Simulation summary

| Compound | Symmetry | Case | Method | Remark | Result |
|---|---|---|---|---|---|
| Tb2Fe2Si2C | C2/m | - | r2SCAN meta-GGA | - | current spin polarization along the optimal direction 0.00 %; largest altermagnetic splitting between spin-up and spin-down bands 0.00 eV; mean altermagnetic spin-splitting energy ⟨ΔE⟩ 0.000 eV |
| BaSrFeWO6 | Cm | - | r2SCAN+U | - | average volume per atom 13.2 Å3/atom |
| Ba3Nb2Mo2O12 | I4_1/amd | - | r2SCAN meta-GGA | - | net magnetization 0.00 μB/atom |
| CoAu2Te5 | P2/m | - | r2SCAN+rVV10 | - | mass per unit volume 8.39 g/cm^3; decomposition energy ΔEd (compound minus competing phases) 29 meV/atom; atomization energy per atom 3.23 eV atom⁻¹; total density of states (TDOS) at EF 0.21 per eV per atom |
| Be3Al2C3 | R3m | - | HSE06 hybrid DFT | - | computed Eg^dir 3.74 eV |
| CsRuO2 | I-42d | - | HSE06 hybrid DFT | - | maximum magnetic moment on an individual atom 1.49 μB; μ0M 0.00 T; energy of the lowest non-ferromagnetic order relative to the ferromagnetic state -276 meV per magnetic atom |
| eta-Nb3Fe3N | - | - | r2SCAN meta-GGA | - | mass per unit volume 8.16 g/cm^3; decomposition energy ΔEd (compound minus competing phases) -16 meV/atom; atomization energy per atom 5.92 eV atom⁻¹; total density of states (TDOS) at EF 0.43 per eV per atom |
| Ni2Pd6B | Fm-3m | u: 5.0, double counting: fixed, bands: pbesol, kelvin: 600 | PBEsol+DMFT at 600 K with U = 5 eV and a fixed double counting, paramagnetic | - | energy gap from paramagnetic DMFT 0.0 eV; DMFT mass enhancement 2.30; coefficient of the T-linear electronic heat capacity per formula unit in DMFT 60.5 mJ/(mol K²); largest long-lived local moment along one axis in paramagnetic DMFT 0.70 μB; max. local √⟨m_z²⟩ (DMFT) 1.11 μB |
| Fe2Au5As3 | Cmc2_1 | - | r2SCAN+rVV10 | - | net magnetization 0.00 μB/atom |
| ScAl2N3 | Imm2 | - | r2SCAN meta-GGA | - | net magnetization 0.00 μB/atom |
| ZnMnSn2N4 | I-4 | (213) surface | r2SCAN+rVV10 | - | γ_surf 1.51 J/m2 |
| Ni12Ga7GeAs4 | Pm | (111) slab, ISPIN = 1 | r2SCAN meta-GGA | - | γ_surf 1.50 J/m2 |
| Rb2LiSc3S6 | P-3m1 | - | r2SCAN+rVV10 | - | mass per unit volume 3.20 g/cm^3; decomposition energy ΔEd (compound minus competing phases) 6 meV/atom; atomization energy per atom 4.88 eV atom⁻¹ |
| Ni3CoO4 | R-3m | - | HSE06 hybrid DFT | - | net magnetization 0.00 μB/atom |
| MgTa2N4 | Cmcm | - | r2SCAN meta-GGA | - | average volume per atom 11.1 Å3/atom |
| Ag3Ge2 | Pmma | - | r2SCAN meta-GGA | - | mass per unit volume 7.92 g/cm^3; decomposition energy ΔEd (compound minus competing phases) 43 meV/atom; atomization energy per atom 3.23 eV atom⁻¹; total density of states (TDOS) at EF 0.21 per eV per atom |
| YSi5 | Immm | - | r2SCAN meta-GGA | - | enthalpy of formation -0.10 eV atom⁻¹ |
| YAu3O6 | I4_1/a | - | r2SCAN meta-GGA | - | computed bandgap energy 1.65 eV |
| MgNiFeRuO6 | R3 | - | r2SCAN meta-GGA | - | enthalpy of formation -1.64 eV atom⁻¹ |
| Sr2PbTiO6 | P2_1/c | - | r2SCAN meta-GGA | - | average volume per atom 13.3 Å3/atom |
| Sr3Fe4O9 | Im-3 | - | r2SCAN+U | - | enthalpy of formation -2.24 eV atom⁻¹ |
| Ni2Pd6Te | Cmmm | - | r2SCAN meta-GGA | - | average volume per atom 15.7 Å3/atom |
| ZnGaN2 | R-3m | - | r2SCAN meta-GGA | - | net magnetization 0.00 μB/atom |
| Pt48B25N20 | P-4 | - | r2SCAN meta-GGA | - | average volume per atom 11.1 Å3/atom |
| TaMn7Ni8As8 | Pm | - | r2SCAN meta-GGA | the magnetic order is undecided | net magnetization 0.47 μB/atom |
| Mn3ReO8 | P-3m1 | - | r2SCAN meta-GGA | - | maximum magnetic moment on an individual atom 3.02 μB; μ0M 0.00 T; energy of the lowest non-ferromagnetic order relative to the ferromagnetic state -58 meV per magnetic atom |
| LiBeBi | P6_3mc | (10-11) slab | r2SCAN+rVV10 | - | γ_surf 0.72 J/m2 |
| Ti2MnN | P6_3/mmc | - | r2SCAN meta-GGA | - | average volume per atom 13.1 Å3/atom |
| Zn2Ga3MoO8 | P4_322 | - | r2SCAN meta-GGA | - | average volume per atom 10.6 Å3/atom |
| NaAlO2 | P41212 | (201) surface | r2SCAN+rVV10 | may be polar | γ_surf 1.69 J/m2 |
| CsRb2As | Fm-3m | (110) slab | r2SCAN meta-GGA | - | γ_surf 0.27 J/m2 |
| NiAl2Cl8 | C2/c | - | r2SCAN+U+rVV10 | - | mass per unit volume 2.45 g/cm^3; decomposition energy ΔEd (compound minus competing phases) 33 meV/atom |